Calculated properties

At the HSE level, an O atom occupying a P lattice site (O_P) in monoclinic In4NPAs2 in Pm (substitution level 1/4) (remark: doubtful: it includes the strain energy of another functional's geometry) shows a ΔE_sub of -1.4 eV.